Computed values

Within r2SCAN+rVV10//rev-vdW-DF2, the reaction Al(CH3)2Cl2* + RuCl3* → Ru(CH3)Cl3* + Al(CH3)Cl2* on Al/Ru-terminated RuAl(110) (remark: this method puts whole depositions too far uphill; a bond is so stretched that an adsorbate may be little more than its pieces; the slab's lower magnetic state isn't used) is found to have a reaction energy E_rxn, non-interacting separate adsorbates of -1.04 eV.
The reaction Ge-O-H* + ZrCl4 → Ge-O-ZrCl3* + HCl (next cycle's ligand exchange; following O-H* + GeCl4 → O-GeCl3* + HCl and then O-GeCl3* + H2O → O-GeCl2(OH)* + HCl and then O-GeCl2(OH)* + H2O → O-GeCl(OH)2* + HCl and then O-GeCl(OH)2* + H2O → O-Ge(OH)3* + HCl; the grafted Ge is bonded to one O of the surface) on hydroxylated α-cristobalite SiO2(101) (single silanols, 4.9 OH/nm²) (cell area 1.63 nm²) was studied in transition-state theory on HSE06-D3(BJ)//r2SCAN+rVV10 (remark: r2SCAN+rVV10 missed its lab check on barriers; a lower path may exist; the products lie above the transition state), where its log10 of the rate constant (s⁻¹) for reaction from the adsorbed state at 100 °C equals 0.2, its log10 of the rate constant (s⁻¹) for reaction from the adsorbed state at 200 °C equals 2.8, its log10 of the rate constant (s⁻¹) for reaction from the adsorbed state at 300 °C equals 4.5 and its log10 of the rate constant (s⁻¹) for reaction from the adsorbed state at 400 °C equals 5.7.
An O atom (bonded to 2 Ga and 1 Zn; 3.91 Å from the defect) at an O vacancy (charge +2; the missing O was bonded to 2 Ga and 2 Zn; nearest metals Ga at 1.9 Å, Zn at 2.2 Å, Zn at 2.3 Å, Ga at 3.3 Å and Zn at 3.6 Å) in amorphous Ga-Zn mixed oxide with a molar Ga-to-Zn ratio of 1:1 was studied in r2SCAN meta-GGA (remark: not checked against measurements; a learned potential made the glass; includes a lasting rearrangement of the glass; without the cell's charged background, about 0.2 eV higher per unit of positive charge; with the core hole its sign may differ), where its O 1s binding energy shift in the initial-state approximation, relative to the O mean in the pristine film equals -0.38 eV and its O 1s binding energy shift without final-state effects, relative to the same atom in the absence of the defect equals -0.13 eV.
Within harmonic transition-state theory on rev-vdW-DF2, the elementary step AlI3(ads) → AlI2(ads) + I(ads) on NiAl(110) terminated by both Al and Ni, at a 1-dimethylamino-2-propoxide precoverage of 2.4 nm⁻² (1.64 nm² cell, dmap: 1-dimethylamino-2-propoxide) (remark: this method missed its lab check on clean surfaces' barriers; the layer has a lower arrangement that the search missed; the saddle has no imaginary mode on a rigid slab; any barrier to entering the layer is left out; may be too fast, as any rise to the separated fragments isn't counted) is found to have a log10 of the reactive sticking coefficient at 300 °C, neglecting site blocking by the layer of 0.0.